PdPt3Se8 (R-3m) was studied in TM, where its near-Fermi-level density of states (DOS, window half-width ≈ 0.4 eV) equals 0.161 states/eV per atom.
Within r2SCAN+D3(BJ)-ATM, PtCaSiGe2 (I4mm) is found to have a near-Fermi-level density of states (DOS, window half-width ≈ 0.4 eV) of 0.299 states/eV per atom.
A P-on-Te substitution (site 2 of 2) in Sn2AsTe (P-3m1) (on 1 of 9 sublattice sites) was studied in DFT-LDA, where its near-Fermi-level density of states (DOS, window half-width ≈ 0.4 eV) equals 0.469 states/eV per atom.
A Sn-on-Ge substitution in GaY8Ge3Te4 (R-3m) (on 1 of 6 sublattice sites) was studied in HISS, where its near-Fermi-level density of states (DOS, window half-width ≈ 0.4 eV) equals 0.289 states/eV per atom.
A neutral native Si interstitial in Ti2WSiC4 (Pm) (supercell of 32 atoms) was studied in HISS, where its near-Fermi-level density of states (DOS, window half-width ≈ 0.4 eV) equals 0.217 states/eV per atom.
An Ag-on-Au substitution (6-fold site) in Sn2InAu7Sb2 (Fmmm) (on 1 of 14 sublattice sites) was studied in r2SCAN+SOC, where its near-Fermi-level density of states (DOS, window half-width ≈ 0.4 eV) equals 0.423 states/eV per atom.
A neutral Zn vacancy (13-fold site) in BaLa2Zn3 (P4/mmm) (24-atom cell) was studied in WC, where its near-Fermi-level density of states (DOS, window half-width ≈ 0.4 eV) equals 0.935 states/eV per atom.
Within DFT (PBEsol), Ti3Co3Ni2Al2 (C2/m) is found to have a near-Fermi-level density of states (DOS, window half-width ≈ 0.4 eV) of 0.831 states/eV per atom.